crystal & system & functional & remark & initial-state O 1s core-level binding energy shift relative to the O average in the defect-free film [eV] & initial-state chemical shift of the O 1s XPS binding energy from the same atom's defect-free value [eV] \\
\hline
amorphous InGaZnO4 & O atom (neighbours Zn at 1.97 Å (which has 4 O), Zn at 1.98 Å (4 O), In at 2.09 Å (5 O), Zn at 2.27 Å (4 O); 2.37 Å from the defect) at an O vacancy (charge 0; the missing O was bonded to 1 In and 3 Zn; nearest metals Zn at 1.7 Å, Zn at 1.9 Å, In at 2.0 Å, Zn at 2.5 Å and Ga at 3.5 Å) & r2SCAN & not checked against measurements; a learned potential made the glass; it may ionize in a larger cell; with the core hole its sign may differ & -0.01 & 0.67 \\
a-InGaO (In:Ga = 3:1) & O atom (bonded to 3 In; 3.22 Å from the defect) at interstitial H (charge -1; as a hydroxyl; nearest metals In at 2.4 Å, In at 2.5 Å, In at 2.6 Å, Ga at 2.9 Å and In at 2.9 Å) & r2SCAN & not checked against measurements; a learned potential made the glass; it may ionize in a larger cell; metals trap two of the electrons, and in HSE06 such forms are almost never as stable as charge +1; without the cell's charged background, about 0.2 eV higher per unit of positive charge; with the core hole its sign may differ & -0.05 & -0.05 \\